ZnAg3Zr4Bi4 in I4mm, #107 by r2SCAN+SOC => N(E) within ~0.4 eV of EF 0.727 states/eV per atom